transition-state theory on rev-vdW-DF2//r2SCAN+rVV10 predicts that H2 adsorbed on a full inhibitor layer of (dimethylamino)dimethyl(octyl)silane (bound by SiMe2(nOct)(NMe2) → SiC12H28N* + ½ H2; 1.1 per nm²) on pristine TiN(100) (A = 1.78 nm², P = 10 Pa) (remark: r2SCAN+rVV10 missed its lab check on layers' densities and losses; the reference surface relaxed to a lower form) has a common logarithm of the fraction of sites occupied by the intact molecule at equilibrium at 250 °C, disregarding reactions of -10.5.